Computed values

We ran hybrid DFT (HSE06) on orthorhombic Ca$_{3}$AlN$_{3}$ (Cmcm) and found that its calculated energy band gap is 1.1 eV. When Zn3Se2Te (I-4m2) (+3% uniaxial strain along [100]) is calculated with PBE0-1/3, the calculated energy band gap is 3.1 eV. When tetragonal Zn$_{2}$SeO (P$\bar{4}$m2) is calculated with DD-RSH-CAM, the calculated energy band gap is 2.0 eV. We ran GAM on CuMoF6 (R-3) and found that its calculated energy band gap is 0.0 eV. When tetragonal CdSnZn$_{2}$Te$_{4}$ (I$\bar{4}$) ((001) biaxial strain, ε$_{∥}$ = +1.5%, ε$_{⊥}$ = 0) is calculated with CAM-B3LYP, the calculated energy band gap is 3.1 eV. When BaMnOsO6 (P312) is calculated with HSEsol, the calculated energy band gap is 0.0 eV. When PbCdSe2 (Pmmn) (on the lattice of PbZnSe2) is calculated with hybrid DFT (HSE06), the calculated energy band gap is 0.6 eV. When GeSiC (Ima2) (at 3 GPa) is calculated with GFN1-xTB (tight binding), the calculated energy band gap is 0.0 eV. When rhombohedral CaS$_{2}$C$_{2}$O$_{6}$H$_{6}$ (R$\bar{3}$) (in the unit cell of CaS$_{2}$C$_{2}$O$_{6}$F$_{6}$) is calculated with rev-vdW-DF2, the calculated energy band gap is 4.2 eV. When orthorhombic PbO$_{2}$ (plumbic oxide) (Pnma) (ε$_{biax}$ = +0.75% in the (010) plane) is calculated with hybrid DFT (HSE06) (remark: doubtful), the calculated energy band gap is 0.4 eV. In the lab, unstrained PbO2 (β, P42/mnm) shows an optical gap of 1.7 eV. We ran DFT-PBEsol on rhombohedral Pb$_{2}$SnCdTe$_{4}$ (R3m) (R3m chemical order, 10% hetero-pairs) and found that its calculated energy band gap is 0.0 eV. We ran r2SCAN+rVV10 on rhombohedral ZrTiPd$_{2}$Si$_{2}$ (R3m) (ε$_{biax}$ = +2.4% in the (11$\bar{2}$0) plane) and found that its calculated energy band gap is 0.6 eV. We ran HSE06+D3 on rhombohedral Ar (argon) (R$\bar{3}$m) and found that its calculated energy band gap is 10.2 eV. In experiments on Ar (fcc, Fm-3m), the band gap is 14.19 eV. When rhombohedral BiRuF$_{6}$ (R$\bar{3}$) is calculated with DFT (LDA), the calculated energy band gap is 0.0 eV. We ran hybrid DFT (HSE06) on tetragonal Ag$_{2}$TlNbO$_{4}$ (I$\bar{4}$2m) and found that its calculated energy band gap is 3.4 eV. When TlAlPAs (I41md) (on the lattice of InAlPAs) is calculated with MS2, the calculated energy band gap is 0.0 eV. We ran r2SCANh on tetragonal SrPbSn$_{2}$O$_{6}$ (I$\bar{4}$2m) (ε$_{biax}$ = -1.5% in the (100) plane) and found that its calculated energy band gap is 3.2 eV. We ran r2SCAN-L on trigonal GeSn$_{3}$S$_{6}$Te$_{2}$ (P3m1) and found that its calculated energy band gap is 0.0 eV. We ran hybrid DFT (HSE06) on MgScAl6 (P4/mmm) and found that its calculated energy band gap is 0.0 eV. When orthorhombic B$_{4}$P$_{3}$As (Amm2) is calculated with hybrid DFT (HSE06), the calculated energy band gap is 1.8 eV. We ran r2SCANh on β-bismuth orthoarsenate and found that its calculated energy band gap is 4.3 eV. When orthorhombic Nb$_{11}$V (Cmmm) is calculated with HSE12s (remark: doubtful: it relaxed to a cell whose proportions differ from the given one's by over 8%), the calculated energy band gap is 0.0 eV. When tetragonal Ti$_{2}$Nb$_{2}$MoNi (P4mm) is calculated with DFT (LDA), the calculated energy band gap is 0.0 eV. When LiAlSiGeO6 (P2) (+1% biaxial strain in the (010) plane) is calculated with PBEsol+D3(BJ), the calculated energy band gap is 4.4 eV. When orthorhombic AlWTiHf$_{2}$N$_{5}$ (Imm2) (uniaxial strain ε = -2% along [010]) is calculated with DFT (r2SCAN), the calculated energy band gap is 0.0 eV. When C30H36Br2N2O4 (P-1) (at 1.5 GPa) is calculated with vdW-DF2, the calculated energy band gap is 1.3 eV. We ran hybrid DFT (HSE06) on cubic potassium metaniobate (under 8 GPa pressure) and found that its calculated energy band gap is 3.0 eV. We ran PBEsol+SOC on Mn2NiMg3 (P4/mmm) and found that its calculated energy band gap is 0.0 eV. When hexagonal PtNi$_{6}$Ge (P$\bar{6}$m2) ((0001)-layered antiferromagnetic order) is calculated with rMS-RPBEl, the calculated energy band gap is 0.0 eV. We ran WC on Ru2NiAl2 (I4mm) and found that its calculated energy band gap is 0.0 eV. When CoPtNi2Si4 (I4mm) (+2.4% biaxial strain in the (001) plane) is calculated with hybrid DFT (HSE06), the calculated energy band gap is 0.0 eV. We ran DFT (LDA) on tetragonal Mn$_{2}$STe (I$\bar{4}$2d) (remark: not the ground state) and found that its calculated energy band gap is 0.0 eV.